[r2SCAN] GdPt₂In (space group P6₃/mmc, No. 194), (10-10) face, 7.9 Å thick film: magnetic moment = 1.8 μ_B/atom
[r²SCAN+SOC] Ta₂Mo₅ (space group R-3m, No. 166): electronic density of states near the Fermi level (within about 0.2 eV) = 0.416 states/eV per atom
[HSE12] Hf₂TiNi₄Ge₄ (space group Immm, No. 71), neutral germanium vacancy (9-fold site), 33-site supercell: electronic density of states near the Fermi level (within about 0.4 eV) = 0.218 states/eV per atom
[r2SCAN] Co₄Ni₃ (space group Immm, No. 71): calculated band gap Eg = 0.0 eV
[SevenNet-l3i5 (machine-learned potential)] Be₃CdZn₃S₇ (space group R3m, No. 160), neutral zinc on the beryllium site (site 1 of 3), 42-atom host supercell, chemical potentials taken from the elemental phases: defect formation energy = 0.2 eV
[r2SCAN] CaY₂Te₃ (space group P-3m1, No. 164), iodine replacing tellurium (next to 3 Ca and 3 Y), 1 in every 27 substituted: cell length a = 4.422 angstrom, unit cell dimension c = 10.74 angstrom, ⟨dNN⟩ (dopant site, 6-fold coordination) = 3.315 angstrom, volumetric strain based on volume per atom = 0.226 %
[HSE06] V₃Ru₅ (space group Pbam, No. 55), iron replacing vanadium (8-fold site), 1 in every 12 substituted: electronic density of states near the Fermi level (within about 0.4 eV) = 0.350 states/eV per atom, spin polarization P close to the Fermi level = 4.45 %, total magnetization of the cell = 3.978 μ_B, maximum spin magnetic moment on a single atom = 3.473 μ_B
[MACE-MPA-0+D3(BJ) (machine-learned potential)] Hf₄Te₃SeH₄I₄ (space group R3m, No. 160): C44 = 12.62 GPa, highest Gamma-point phonon wavenumber of the calculated cell = 1104 cm⁻¹, HfTeHI–HfSeHI mixing energy (R3m endmembers as reference) = 3.177 meV/atom, Poisson's ratio (Hill) = 0.205
[v2-sregTM] Sr₂Au₃Ga₄Bi (space group P-4m2, No. 115): electronic density of states near the Fermi level (within about 0.4 eV) = 0.383 states/eV per atom
[SevenNet-0 (machine-learned potential)] Al (space group P4₁32, No. 213), substitutional germanium dopant (site 1 of 2), 1 in every 40 substituted: substitution energy E_sub = 0.3 eV
[PBEsol] Ta₅Nb₂Ni₆ (space group R-3m, No. 166), (10-11) face, 8.3 Å thick film: electronic density of states near the Fermi level (within about 0.2 eV) = 1.095 states/eV per atom
[SevenNet-0+D3(BJ) (machine-learned potential)] Zn₆S₃Se₂Te (space group P3m1, No. 156), neutral selenium vacancy (site 2 of 2), 36-atom host supercell, chemical potentials taken from the elemental phases: defect formation energy = 3.9 eV
[PBEsol+SOC] FeIrPt₆ (space group I4/mmm, No. 139): electronic density of states near the Fermi level (within about 0.2 eV) = 0.926 states/eV per atom, maximum spin magnetic moment on a single atom = 3.071 μ_B, largest magnitude of the atomic orbital moment μL = 0.048 μ_B
[r²SCAN+SOC] TaRu₃ (space group P6₃/mmc, No. 194): electronic density of states near the Fermi level (within about 0.4 eV) = 1.110 states/eV per atom
[HSEsol+SOC] anti-K2NiF4-type K₄OBr₂, (100) face, 5.1 Å thick film: calculated band gap Eg = 2.3 eV
[r²SCAN+D3(BJ)] Sn₂S₃Te (space group P1, No. 1): cell length a = 3.750 angstrom, lattice constant b = 6.538 angstrom, unit cell dimension c = 13.09 angstrom